r2SCAN with HSE06 band edges + a polaron self-interaction correction gives gadolinium replacing hafnium in orthorhombic HZO (Cmmm, orthorhombic) (remark: such peaks were too low in GaN; this method missed its lab check on levels) a vertical emission energy for radiative electron capture by the 0 state of 3.43 eV. harmonic transition-state theory on RPBE//rev-vdW-DF2 gives the reaction HiPr-amd* → iPr-amd* + H* on Ni/Si-terminated NiSi(111) (HiPr-amd: N,N'-diisopropylacetamidine, iPr-amd: N,N'-diisopropylacetamidinate) a log10 of the forward rate constant in s⁻¹ at 200 °C of 7.5, a log10 of the forward rate constant in s⁻¹ at 300 °C of 8.5, a log10 of the forward rate constant in s⁻¹ at 400 °C of 9.2, a log10 of the reverse reaction rate per site in s⁻¹ at unit coverages and 300 °C of 3.5 and a reactive sticking coefficient at 300 °C (log10) of -10.7. LC-ωPBE-D3(BJ)/SMD//B3LYP-D4 predicts that the aqueous cleavage of the B-N bond of B(OH)2-NHBH2 (a cluster model of boron nitride) by HF with H3O⁺ (explicit solvation by 3 extra waters, 1 molar etchant in preassociated form, associative channel) (remark: this method missed its lab check) has a Gibbs energy change ΔG for forming the prereaction complex from the separated reactants at 25 °C of 25.4 kJ/mol, a Gibbs free energy difference ΔG at 25 °C of transition state 1 (B-F formation accompanied by H transfer) with respect to the sum of the isolated reactants of 64.3 kJ/mol, a ΔG of the first intermediate (adduct) vs. separated reactants at 25 °C of 40.3 kJ/mol, a second-intermediate free energy referenced to the free reactants (adduct, 25 °C) of 20.8 kJ/mol, a Gibbs free energy change at 25 °C from the isolated reactants to the third transition state (transfer of hydrogen) of 51.8 kJ/mol and a Gibbs energy ΔG at 25 °C of the third intermediate (an adduct) referenced to infinitely separated reactants of 34.5 kJ/mol. rev-vdW-DF2 gives Ir(CH3C(O)CC(CH3)O)(CO)2 adsorbed on Ir(111) precovered with 5.6 CO per nm² (cell cross-section 1.61 nm^2) a d_min(Ir_ads-Ir_surf) of 2.60 Å, a d_min(C–Ir), adsorbate C to surface Ir of 2.12 Å, a d_min(O–Ir), adsorbate O to surface Ir of 2.08 Å, a maximum C-C bond length within the adsorbate of 1.50 Å, an Ir-O bond length of the adsorbed species of 2.17 Å and a max. C-O bond length (adsorbate) of 1.28 Å. r2SCAN meta-GGA predicts that cubic trimolybdenum silicide (Pm-3n, cubic) (remark: not checked against measurements) has an area-normalized bulk ballistic conductance G_bal/A along [001] at room temperature of 0.826 ×10¹⁵ S/m². transition-state theory with Eckart tunneling on ωB97M-V//ωB97X-D3(BJ) gives the gas-phase ligand exchange NbF5 + AlH3 → NbHF4 + AlH2F (remark: not checked against measurements; in ωB97M-V at 300 °C it's limited by collisions, so only an upper bound; overstated, as the saddle lies below the reactants) a log10(k∞/k_coll) at 100 °C of 0.0, a log10(k∞/k_coll) at 200 °C of 0.0, a log10(k∞/k_coll) at 300 °C of 0.0 and a log10(k∞/k_coll) at 400 °C of 0.0. RPBE//r2SCAN+rVV10 gives the etch step *Hf + *OH + HI(g) → *Hf-I + H2O(g) (HI turning OH into H2O) on amorphous HfO2 with 6.7 OH per nm² (1.19 nm² cell) (remark: not checked against measurements; no saddle was found; one patch of a glass that a learned potential made) an overall barrier including desorption (largest rise from any state to a later one) of 0.16 eV. optB88-vdW//rev-vdW-DF2 predicts that a (111) slab of monoclinic CuAl (C2/m, monoclinic) (outer planes as cut: Cu/AlCu/Cu/Al2 at depths of 0.0/0.3/0.7/1.4 Å, axes: 12.1 × 4.1 × 6.9 Å) (remark: not checked against measurements) has a surface energy (at mid-range chemical potentials) of 1.50 J/m2.